Calculated properties

At the DFT (PBEsol) level, the band of the bend of SiH bonded to three Si (4 modes per cell) beside the reacting site before the step BH3(g) → BH2* + H* (at two bonded surface atoms (bare Si and bare Si)) on otherwise H-terminated Si(110) (1.3 nm² per periodic cell) shows an intensity-weighted ⟨ν̃_harm⟩ of 588 cm⁻¹.

At the r2SCAN+rVV10 level, the band of the symmetric Zn-O stretch of O bonded to Al and two Zn (mixed with the Zn-O stretch of OH bonded to two Zn; In-O stretch of OH bonded to Al and In; one mode per cell) at the reacting site after the step O-AlCl2* + H2O → O-AlCl(OH)* + HCl (earlier: AlCl3 monomer binds at O-H and loses Cl as HCl) on a-InGaZnO4 (6.9 OH/nm²) (1.2 nm² per periodic cell) (remark: such values missed their lab check in r2SCAN+rVV10; one small patch, and a learned potential made the glass; noisy force constants; the product may have lower forms; less sure, as it couples to atoms that were held) shows a ν̃_harm of 444 cm⁻¹ and a ν̃_harm with H replaced by ²H of 440 cm⁻¹.

At the DFT (PBEsol) level, the band of the Si-F stretch of F bonded to Si (mixed with the Si-F stretch of F bonded to Ru and Si; the lower in wavenumber of 2 such; one mode per cell) at the reacting site before the step F* + SiF3* → SiF4 (earlier: SiF4 dissociates at its bond to F) on pristine Ru(0001) slab (1.0 nm² per periodic cell) (remark: such values missed their lab check in r2SCAN+rVV10) shows a ν̃_harm of 732 cm⁻¹.

According to r2SCAN+rVV10, the band of the symmetric C-H stretch of CH3 bonded to Si (3 modes per cell) at the reacting site before the step SiMe3* → SiMe2* + Me* (earlier: SiMe3(NMe2) dissociates at its bond to NMe2) on bare Al(111) (1.1 nm² cell) (remark: such values missed their lab check in r2SCAN+rVV10) has an intensity-weighted ⟨ν̃_harm⟩ of 3001 cm⁻¹, an anharmonic frequency (Morse estimate) of 2870 cm⁻¹ and a ν̃_harm with H replaced by ²H of 2155 cm⁻¹.

According to r2SCAN+rVV10, a gain peak (mostly the Mo-H stretch of MoH bonded to three Cl and O) in the infrared difference spectrum (after less before, reacting groups only, field normal to the surface, 20 cm-1 line width) of the step O-MoCl4* + SiH4 → O-MoHCl3* + SiH3Cl (earlier: MoCl5 binds at O-H and loses Cl as HCl) on α-cristobalite SiO2(101) with 4.9 single silanols per nm² (1.6 nm² cell) (remark: such values missed their lab check in r2SCAN+rVV10; noisy force constants; the product may have lower forms) has a ν̃_harm of 1993 cm⁻¹.

According to HSE06-D3(BJ), the band of the antisymmetric Al-O stretch of O bonded to three Al and Mo (the higher in wavenumber of 2 such; one mode per cell) at the reacting site after the step MoF6 → MoF5* + F* on clean (0001) face of α-phase Al2O3 (1.4 nm² per periodic cell) (remark: such values missed their lab check in r2SCAN+rVV10; the product may have lower forms) has a ν̃_harm of 778 cm⁻¹.

At the r2SCAN+rVV10 level, the band of the bend of OH bonded to two Hf (the 3rd highest in wavenumber of 3 such; 2 modes per cell) at the reacting site after the step N-H* + MoO2Cl2 → N-MoO2Cl* + HCl on aminated monoclinic HfO2(001) covered with bridging NH2 (3.8 per nm²) and bridging OH (3.8 per nm²) (1.1 nm² per periodic cell) (remark: such values missed their lab check in r2SCAN+rVV10; the product may have lower forms) shows an intensity-weighted ⟨ν̃_harm⟩ of 874 cm⁻¹ and a ν̃_harm with H replaced by ²H of 637 cm⁻¹.

At the HSE06 at r2SCAN's lattice level, B on Al's site next to Ca on Al's site in wurtzite AlN [P63mc] (charge -1, Cs symmetry, local vibrational mode: the 3rd highest of 3, mostly of atoms other than the defect's B, in a phonon gap) (remark: its lab check passed, but had no case like this) shows a ν_harm of 605 cm⁻¹.

At the DFT (r2SCAN) level, the P_In–P_In complex in indium monophosphide (charge +2, Cs symmetry, local vibrational mode: the 12th highest of 12 found about its light atoms, in a phonon gap) (remark: its lab check passed, but had no case like this; the defect has a further local mode, which wasn't calculated; further local modes may be missing; may depend on the cell's size and k-points) shows a ν_harm of 187 cm⁻¹.

At the r2SCAN+rVV10 level, the band of the Mo-Cl stretch of Cl bonded to Mo (one mode per cell) at the reacting site after the step MoO2Cl2 → MoO2Cl* + Cl* on pristine m-ZrO2(-111) surface (1.3 nm² per periodic cell) (remark: such values missed their lab check in r2SCAN+rVV10; the product may have lower forms) shows a ν̃_harm of 411 cm⁻¹.

At the RPBE at r2SCAN's lattice level, the V_Cu–H_i complex in cuprite (red copper oxide) (charge 0, C3v symmetry, local vibrational mode: the 2nd highest of 5, a bend or wag of H across its bond to O, 2-fold degenerate) (remark: may depend on the cell's size and k-points) shows a ν_harm of 1219 cm⁻¹.

At the HSE06 at r2SCAN's lattice level, C on O's site next to Sc on Hf's site in HfZrO4 [Pc] (polar orthorhombic phase, Hf and Zr in alternate (001) planes, charge -1, at a 3-fold site of O, C1 symmetry, local vibrational mode: the only one, mainly a stretch of O-C) (remark: its lab check passed, but had no case like this; may lie within the host's longitudinal optical band) shows a ν_harm of 879 cm⁻¹.

At the DFT (r2SCAN) level, B on Ga's site next to a vacancy of As in zinc-blende GaAs [F-43m] (charge +1, Cs symmetry, local vibrational mode: the 3rd highest of 3) shows a ν_harm of 368 cm⁻¹, a vibrational wavenumber in the harmonic approximation using a cell with 64 sites and a single k point of 370 cm⁻¹ and a harmonic vibrational frequency with the defect's ¹¹B replaced by ¹⁰B of 385 cm⁻¹.

According to rev-vdW-DF2, the band of the symmetric C-H stretch of CH3 bonded to N (one mode per cell) at the reacting site after the step SiMe3(NMe2) → SiMe3* + NMe2* on pristine Mo(110) slab (1.1 nm² per periodic cell) (remark: such values missed their lab check in r2SCAN+rVV10; the product may have lower forms) has a ν̃_harm of 2799 cm⁻¹.

According to HSE06 at r2SCAN's lattice, the V_O–H_i complex in α-quartz germanium(IV) oxide (charge +1, C1 symmetry, local vibrational mode: the highest of 4, mainly a stretch of O-H) (remark: rough, as the stretch pulls hard on its neighbours) has a ν_harm of 3299 cm⁻¹.

At the rev-vdW-DF2 level, the band of the twist of CH2 bonded to C and N (one mode per cell) at the reacting site after the step Ge-H* + Hf(NEtMe)4 → Ge-NEtMe* + HfH(NEtMe)3 on H–Ge(100)(2×1) with one Ge–H bond per dimer atom (1.3 nm² per periodic cell) (remark: the product may have lower forms) shows a ν̃_harm of 1282 cm⁻¹.

According to rev-vdW-DF2, the band of the skeletal bend at CH bonded to two C and Ru (mixed with the antisymmetric Ru-C stretch of CH bonded to two C and Ru; 2 modes per cell) at the reacting site after the step RuCp2 → Ru(C5H5)* + C5H5* on Ir(111) with 0.25 ML of O in fcc hollows, (2×2) (1.0 nm² per periodic cell) (remark: such values missed their lab check in r2SCAN+rVV10; the product may have lower forms) has an intensity-weighted ⟨ν̃_harm⟩ of 563 cm⁻¹.

According to DFT (PBEsol), the band of the Ru-N stretch of NH bonded to Ru and Si (mixed with the skeletal bend at Si bonded to four N; one mode per cell) at the reacting site after the step N-H* + Ru(EtCp)(dmpd) → N-Ru(EtCp)* + Hdmpd (dmpd = 2,4-dimethylpentadienyl) on β-Si3N4(0001) with 6.0 NH2/nm² and 6.0 NH/nm² (1.5 nm² per periodic cell) (remark: such values missed their lab check in r2SCAN+rVV10; the product may have lower forms; less sure, as it couples to atoms that were held) has a ν̃_harm of 652 cm⁻¹.

According to rev-vdW-DF2, the band of the rock of CH3 bonded to Si (the 3rd highest in wavenumber of 3 such; one mode per cell) at the reacting site after the step O-H* + SiMe3(NMe2) → O-SiMe3* + HNMe2 on TiN(111) with a full layer of O where the next N would be and H on 1/3 of those O (0.9 nm² per periodic cell) (remark: such values missed their lab check in r2SCAN+rVV10; an idealized termination; the product may have lower forms) has a ν̃_harm of 677 cm⁻¹.

According to DFT (r2SCAN), the As_N–B_Ga complex in gallium mononitride (charge +4, C1 symmetry, local vibrational mode: the 3rd highest of 5 found about its light atoms, mostly of atoms other than the defect's B) (remark: further local modes may be missing; may lie within the host's longitudinal optical band) has a ν_harm of 755 cm⁻¹ and a harmonic vibrational frequency with the defect's ¹¹B replaced by ¹⁰B of 757 cm⁻¹.

At the RPBE at r2SCAN's lattice level, the P_Si–V_Si complex in 3C-carborundum (3C polytype, charge -1, Cs symmetry, local vibrational mode: the highest of 3, mainly a stretch of C-P) (remark: may lie within the host's longitudinal optical band) shows a ν_harm of 975 cm⁻¹.

According to RPBE at r2SCAN's lattice, a Si_Ga center in CuAu-I ordered In0.5Ga0.5As (In and Ga in alternate (001) planes (the real alloy is mostly random), charge +1, D2d symmetry, local vibrational mode: the highest of 2, 2-fold degenerate) has a vibrational wavenumber in the harmonic approximation using a cell with 64 sites and a single k point of 360 cm⁻¹.